DFT results

According to r²SCAN, hexagonal titanium tin boride Ti<sub>3</sub>SnB (P6<sub>3</sub>/mmc) has an intraband plasma frequency of 2.64 eV, an rms electron group velocity at E<sub>F</sub> of 3.07 ×10⁵ m/s, a product of electrical resistivity ρ and carrier mean free path λ of 22.2 ×10⁻¹⁶ Ω m², a lowest Drude plasma frequency of 2.23 eV, a largest principal value of ω<sub>p</sub> of 3.30 eV and a resistivity × MFP along the best axis of 14.0 ×10⁻¹⁶ Ω m².
According to HSE, CsKTcF6 (P-31c) has a theoretical VBM–CBM gap of 4.54 eV.
At the r²SCAN level, tetragonal HfPd<sub>2</sub>Bi intermetallic (P4/mmm) shows a mean Bader effective charge Q<sub>B</sub> of Hf of 1.79 e, a mean Bader effective charge Q<sub>B</sub> of Pd of -0.89 e and a mean Bader effective charge Q<sub>B</sub> of Bi of 0.00 e.
According to r²SCAN, tetragonal B2 Co1 Fe4 P1 (I4/mcm) has a (ρλ)_max (worst transport axis) of 13.8 ×10⁻¹⁶ Ω m² and a current spin polarisation P of 52 %.
According to r²SCAN, Sr3Cu2Au4 (C2/m) has a Sr-4d N(E<sub>F</sub>) per eV per Sr atom of 0.37, a Cu-3d N(E<sub>F</sub>) per eV per Cu atom of 0.066 and an Au-5d N(E<sub>F</sub>) per eV per Au atom of 0.046.
According to r²SCAN+U, cubic C1 Eu2 I3 Li1 N2 (Fd-3m) has a mean local plus induced spin moment per Eu atom of 6.98 μ_B.
According to r²SCAN+rVV10 shifted to the HSE06 gap, monoclinic platinum indium fluoride PtInF<sub>6</sub> (C2/m) has a real part of the refractive index for E ∥ b at 589 nm of 1.62, a n (λ = 589 nm, E at 43° to a) of 1.74 and a n at 589 nm along the indicatrix axis 28° from the crystallographic c axis of 1.75.
At the r²SCAN shifted to the HSE06 gap level, orthorhombic lithium ytterbium gold oxide LiYb<sub>4</sub>AuO<sub>8</sub> (Cmmm) shows a threshold energy for direct absorption of 1 per micrometer of 3.88 eV, a theoretical onset–gap separation (E<sub>onset</sub> − E<sub>gap</sub>) of 0.04 eV, a threshold energy for direct absorption of 10 per micrometer of 3.96 eV, an α<sub>dir</sub>(589 nm) of 0.00 per μm and a photovoltaic efficiency limit of a 0.5 μm film from direct optical transitions of 0.1 %.
At the r²SCAN level, orthorhombic lanthanum nickel germanide La<sub>6</sub>Ni<sub>2</sub>Ge (Immm) shows a La-5d N(E<sub>F</sub>) per eV per La atom of 0.92, a La-4f N(E<sub>F</sub>) per eV per La atom of 0.097, a Ni-3d N(E<sub>F</sub>) per eV per Ni atom of 0.28, a Ge-4s N(E<sub>F</sub>) per eV per Ge atom of 0.024 and a Ge-4p N(E<sub>F</sub>) per eV per Ge atom of 0.29.
At the r²SCAN+U level, SrCr3Ti4O12 (Im-3) shows a volume per atom of 10.6 Å3/atom.
At the r²SCAN level, tetragonal copper tantalum oxide CuTa<sub>2</sub>O<sub>6</sub> (P4<sub>2</sub>/mnm) shows a mean Bader effective charge Q<sub>B</sub> of Cu of 1.32 e, a mean Bader effective charge Q<sub>B</sub> of Ta of 3.05 e and a mean Bader effective charge Q<sub>B</sub> of O of -1.24 e.
According to r²SCAN+U, PuO(PO4) (Pnma) has an energy above the convex hull of 112 meV atom⁻¹ and a crystallographic density D<sub>x</sub> of 5.81 g/cc.
At the r²SCAN level, monoclinic As1 S2 Sc4 Si1 (P2/m) shows an unscreened Drude plasma energy of 3.94 eV, a lowest unscreened intraband plasma energy over electric-field directions of 3.88 eV, a lowest-energy plasmon of 18.03 eV, a solar absorptance of an opaque sample of 58 %, a T<sub>lum</sub> (film thickness 10 nm) of 37 % and a width of the photon-energy range with hyperbolic dispersion of 0.00 eV.
According to r²SCAN, tetragonal yttrium gallium aluminum carbide Y<sub>2</sub>GaAlC (P4/mmm) has a (ρλ)_max (worst transport axis) of 31.4 ×10⁻¹⁶ Ω m².
According to r²SCAN with spin–orbit coupling, tetragonal Ba2 Cl1 H1 I2 (P-4m2) has a valence-band spin splitting of 28 meV, a valence-band linear Rashba/Dresselhaus spin-splitting coefficient of 0.18 eV Å, a conduction-band spin splitting of 0.00 meV and a spin-splitting strength α in the conduction band of 0.06 eV Å.
According to r²SCAN+rVV10, Cs4HBr2F (P2/m) has an energy above the convex hull of 52 meV atom⁻¹, a cohesive energy of the solid of 2.94 eV per atom and a crystallographic density D<sub>x</sub> of 4.04 g/cc.